DFT results

crystal, space group, method, calculated smallest direct gap [eV]
Ba₂SrW₂O₉, "R3̄m, #166", r2SCAN meta-GGA, 3.162